DFT results

- Mn5Co8Ir2Si5 (space group I4/m), pair: Co Ir: PET-OMATPES scaled to r2SCAN, in a cluster expansion on structures that the potential relaxed and DFT didn't disordering temperature by a learned potential's cluster expansion, scaled to DFT 170 K, temperature of full disorder by a learned potential's cluster expansion, scaled to DFT 180 K, share of antisites at 1000 K by a learned potential's cluster expansion, scaled to DFT 80 %, ordering energy by a learned potential's cluster expansion, scaled to DFT 7 meV per atom
- ScNiAl2 (space group Cmcm), pair: Al Ni: PET-OMATPES scaled to r2SCAN, in a cluster expansion on structures that the potential relaxed and DFT didn't (remark: or higher) disordering temperature by a learned potential's cluster expansion, scaled to DFT 4000 K, temperature of full disorder by a learned potential's cluster expansion, scaled to DFT 4000 K